Computed values

## TiAl3 (I4/mmm), Ga migration by the vacancy mechanism, on Al's site, paired with a vacancy of Al
PBEsol on r2SCAN geometries results
remark: the same calculation in r2SCAN missed its lab check; an upper bound
extrinsic diffusion activation energy (fixed vacancy concentration): 0.80 eV

## 3-monolayer-thick WS2 film stacked AbA/BcB/AbA, sites lettered from the bottom, anions in capitals
HSE06-D3(BJ) on r2SCAN+rVV10 geometries results
remark: not checked against measurements
potential step (top vacuum minus bottom vacuum): 0.0 mV
vertical 2D polarization (up is positive): 0.000 pC/m